Computed values

According to GW (G0W0 from PBE), Al4P3As [Amm2] (+2% biaxial strain in the (001) plane) has a calculated smallest direct gap of 1.974 eV. According to r²SCAN, InGa2Sb3 [P3m1] has an elastic constant C44 of 25.78 GPa, a Poisson's ratio (Hill average) of 0.259, a Vickers hardness (empirical estimate) of 4.250 GPa, a longitudinal speed of sound in a polycrystal of 3.939 km/s, a transverse speed of sound in a polycrystal of 2.247 km/s and an elastic Debye temperature of 237.3 K. At the r²SCAN level, CsTlCl3 [Fm-3m] (+2% uniaxial strain along [110], other dimensions held) shows a hole mass (harmonic mean over directions) of 0.595 m_e, an energy relative to the unstrained cell of 0.825 meV/atom and a uniaxial stress, positive in tension of 0.528 GPa. According to MACE-MPA-0 (machine-learned potential), BaAl2HfO6 [P4/mmm] has a volume of 10.8 Å³ per atom. At the Stillinger-Weber (force field) level, Cd2SeS [P-4m2] (remark: without LO-TO splitting) shows a top optical phonon of 368 cm⁻¹. According to SevenNet-l3i5 (machine-learned potential), ordered Ba0.5Sr0.5RuO3 [P4/mmm] (-3% biaxial strain in the (001) plane) has a volume of 12.6 Å³ per atom. According to GGA-PBE, Ta6GaSn [P-6m2] has a density of 14.36 g/cm³, a mean distance to the nearest neighbour of 2.876 Å, a lattice constant a of 5.931 Å, a lattice constant c of 4.837 Å and a mean distance from the Ta site to its 12 nearest neighbours of 2.961 Å. According to DFT-LDA, AuAlSe2 [Pmn21] (-1.2% uniaxial strain along [100]) (remark: doubtful: the gap is so narrow that the bands may be inverted) has a hole mass (harmonic mean over directions) of 0.200 m_e.